| Formula | Case | Theory | Remark | Result |
|---|---|---|---|---|
| gaseous ZnEt2(NCMe) | name: (acetonitrile)diethylzinc | ωB97X-D3(BJ) | - | Zn-C distance (center to ligand) 1.969 Å; Zn-N distance 2.490 Å; C-Zn-C angle 167 degrees; smallest C-Zn-N angle 96 degrees; largest C-Zn-N angle 97 degrees |
| gaseous ZnMe(NMe2)⁻ | doublet, anion of: (dimethylamido)(methyl)zinc | ωB97X-D3(BJ) | the ion is at best metastable | Zn-C distance (center to ligand) 2.032 Å; Zn-N distance 1.924 Å; C-Zn-N angle 123 degrees |
| gaseous ZnMe(OH) | name: hydroxo(methyl)zinc | ωB97X-D3(BJ) | - | Zn-C distance 1.922 Å; Zn-O distance 1.782 Å; C-Zn-O angle 176 degrees |
| the gas-phase ligand exchange ZnCl2 + Al(C2H5)3 → Zn(C2H5)Cl + Al(C2H5)2Cl | - | ωB97X-D3(BJ) | - | Zn-C distance (new bond in the first product) 1.94 Å; Zn-C Mayer bond order (new bond in the first product) 1.04; Hirshfeld charge on the Zn in the first product 0.50 e; Al-Cl distance (new bond in the second product) 2.11 Å; Al-Cl Mayer bond order (new bond in the second product) 1.14; Hirshfeld charge on the Al in the second product 0.56 e |
| gaseous ZnMeBr⁺ | doublet, cation of: bromo(methyl)zinc | ωB97X-D3(BJ) | - | Zn-C distance 2.185 Å; Zn-Br distance 2.190 Å; Br-Zn-C angle 179 degrees |
| activated complex through which Co(CH₂CHCH₂)(CO)₃ and Zn(C₂H₅)₂ exchange ligands in the gas phase to form Co(C₂H₅)(CO)₃ and Zn(CH₂CHCH₂)(C₂H₅) | singlet path | ωB97X-D3(BJ) | - | Zn-C distance (forming bond) 2.38 Å; Zn-C Mayer bond order (forming bond) 0.43 |
| Zn(CH₃)₂ + HCl → Zn(CH₃)Cl + CH₄ TS (protolysis, gas phase) | singlet path | ωB97X-D3(BJ) | - | Zn-C distance (breaking bond) 2.06 Å; Zn-C Mayer bond order (breaking bond) 0.71; H-Cl distance (breaking bond) 1.50 Å; H-Cl Mayer bond order (breaking bond) 0.55; Zn-Cl distance (forming bond) 2.57 Å; Zn-Cl Mayer bond order (forming bond) 0.35 |
| gaseous ZnMe(OiPr) | name: isopropoxo(methyl)zinc | ωB97X-D3(BJ) | - | Zn-C distance (center to ligand) 1.926 Å; Zn-O distance 1.781 Å; C-Zn-O angle 176 degrees |
| gaseous [ZnMe(OiPr)]2 | - | PBE0-D3(BJ) | - | Zn-C distance (centre to ligand) 1.932 Å; shortest Zn-O distance (centre to ligand) 1.942 Å; longest Zn-O distance (centre to ligand) 1.949 Å; intrinsic atomic orbital charge on the central Zn 1.33 e; Bader charge on the central Zn 1.06 e; distance between the two central atoms 2.962 Å |
| gaseous [Zn(iBu)2]2 | - | PBE0-D3(BJ) | - | Zn-C distance (centre to ligand) 1.946 Å; intrinsic atomic orbital charge on the central Zn 1.14 e; Bader charge on the central Zn 0.79 e; distance between the two central atoms 3.192 Å |
| gaseous Zn(vinyl)2 | name: divinylzinc | ωB97X-D3(BJ) | - | Zn-C distance (center to ligand) 1.926 Å; C-Zn-C angle 179 degrees |
| gaseous [ZnMe(OMe)]2 | - | PBE0-D3(BJ) | - | Zn-C distance (centre to ligand) 1.931 Å; Zn-O distance (centre to ligand) 1.943 Å; intrinsic atomic orbital charge on the central Zn 1.33 e; Bader charge on the central Zn 1.06 e; distance between the two central atoms 2.975 Å |